First-principles data

Compound  System  Theory  Remark  Result
amorphous MoO3 with 4.1 OH per nm² (a model of molybdenum's native oxide)  MoCl5 adsorbed on a full inhibitor layer of ethanol (bound by EtOH + OH* → C2H5O* + H2O; 3.4 per nm²), less one molecule per cell,, 1.46 nm² cell, gas at 10 Pa  transition-state theory on HSE06-D3(BJ)//r2SCAN+rVV10  not checked against measurements; one patch of a glass that a learned potential made; with estimated vibrations  log10(θ) at adsorption-desorption equilibrium for the intact molecule, 400 °C, reactions ignored -5.0
clean ruthenium (0001) surface  tetraisopropoxohafnium adsorbed on a full inhibitor layer of butanethiol (bound by BuSH → C4H9S* + ½ H2; 5.7 per nm²), 1.57 nm² cell, gas at 10 Pa  transition-state theory on r2SCAN+rVV10  not checked against measurements; with estimated vibrations  log10(θ) at adsorption-desorption equilibrium for the intact molecule, 250 °C, reactions ignored -8.7
amorphous Si3N4 with 4.3 NH2 and 4.3 NH per nm²  bis(ethylcyclopentadienyl)ruthenium adsorbed on a full inhibitor layer of HCOOH (bound by HCOOH + NH2* → CHO2* + NH3; 4.3 per nm²), 1.16 nm² cell, gas at 10 Pa  transition-state theory on HSE06-D3(BJ)//r2SCAN+rVV10  not checked against measurements; one patch of a glass that a learned potential made; the slab has a lower form; with estimated vibrations  log10(θ) at adsorption-desorption equilibrium for the intact molecule, 250 °C, reactions ignored -3.9
clean tungsten (110) surface  H2 adsorbed on a full inhibitor layer of bis(dimethylamino)dimethylsilane (bound by SiMe2(NMe2)2 → SiC4H12N* + C2H6N*; 1.3 per nm²), 1.48 nm² cell, gas at 10 Pa  transition-state theory on optB88-vdW//r2SCAN+rVV10  r2SCAN+rVV10 missed its lab check on layers' densities and losses  log10(θ) at adsorption-desorption equilibrium for the intact molecule, 250 °C, reactions ignored -6.7
methylated amorphous SiO2 as a model for SiOCH, with 2.8 Si–CH3 nm⁻² and 1.4 OH nm⁻²  tris(acetylacetonato)iridium adsorbed on a full inhibitor layer of (dimethylamino)trimethylsilane (bound by SiMe3(NMe2) + H* → SiC3H9* + C2H7N; 0.7 per nm²), 1.45 nm² cell, gas at 10 Pa  transition-state theory on optB88-vdW//r2SCAN+rVV10  not checked against measurements; crowded by its periodic images; one patch of a glass that a learned potential made; the slab may have a lower form; with estimated vibrations  log10(θ) at adsorption-desorption equilibrium for the intact molecule, 250 °C, reactions ignored -2.2
a-HfO2 with an OH site density of 6.7 sites/nm²  bis(ethylcyclopentadienyl)ruthenium adsorbed on a full inhibitor layer of (dimethylamino)trimethylsilane (bound by SiMe3(NMe2) + H* → SiC3H9* + C2H7N; 2.5 per nm²), less one molecule per cell,, 1.19 nm² cell, gas at 10 Pa  transition-state theory on rev-vdW-DF2//r2SCAN+rVV10  not checked against measurements; one patch of a glass that a learned potential made; with estimated vibrations  log10(θ) at adsorption-desorption equilibrium for the intact molecule, 250 °C, reactions ignored -6.4
bare TiN(100)  tricarbonyl(2,3-dimethylbutadiene)ruthenium adsorbed on a full inhibitor layer of ethanol (bound by EtOH → C2H5O* + ½ H2; 6.7 per nm²), 1.78 nm² cell, gas at 10 Pa  transition-state theory on r2SCAN+rVV10  not checked against measurements; with estimated vibrations  log10(θ) at adsorption-desorption equilibrium for the intact molecule, 250 °C, reactions ignored -11.1
a-Al2O3 with an OH site density of 7.2 sites/nm²  tetrakis(dimethylamido)hafnium adsorbed on a full inhibitor layer of aniline (bound by aniline + OH* → C6H6N* + H2O; 4.5 per nm²), 1.11 nm² cell, gas at 10 Pa  transition-state theory on optB88-vdW//r2SCAN+rVV10  not checked against measurements; one patch of a glass that a learned potential made; the slab has a lower form; with estimated vibrations  log10(θ) at adsorption-desorption equilibrium for the intact molecule, 250 °C, reactions ignored -7.0
clean copper (100) surface  H2 adsorbed, 1.01 nm² cell, gas at 10 Pa  transition-state theory on r2SCAN+rVV10  -  log10(θ) at adsorption-desorption equilibrium for the intact molecule, 250 °C, reactions ignored -8.7
a-TiO2 (4.1 OH/nm²) after the reaction O-H* + Ru(tmm)(CO)3 → O-Ru(CO)3(tmm·H)*  H2 adsorbed, 1.46 nm² cell, gas at 10 Pa  transition-state theory on rev-vdW-DF2//r2SCAN+rVV10  not checked against measurements; one patch of a glass that a learned potential made  log10(θ) at adsorption-desorption equilibrium for the intact molecule, 250 °C, reactions ignored -9.1
clean molybdenum (110) surface  Mo(CO)6 adsorbed on a full inhibitor layer of 1,3-dimethylimidazol-2-ylidene (bound by IMe → C5H7N2* + ½ H2; 2.6 per nm²), less one molecule per cell,, 1.54 nm² cell, gas at 10 Pa  transition-state theory on optB88-vdW//r2SCAN+rVV10  not checked against measurements; with estimated vibrations  log10(θ) at adsorption-desorption equilibrium for the intact molecule, 250 °C, reactions ignored -8.4
Si(100)-(2×1):H with one H per dimer atom  HfCl4 adsorbed on a full inhibitor layer of butylphosphonic acid (bound by BuPO3H2 + H* → PC4H10O3* + H2; 5.1 per nm²), 1.18 nm² cell, gas at 10 Pa  transition-state theory on ωB97M-V//r2SCAN+rVV10  not checked against measurements; with estimated vibrations  log10(θ) at adsorption-desorption equilibrium for the intact molecule, 250 °C, reactions ignored -7.5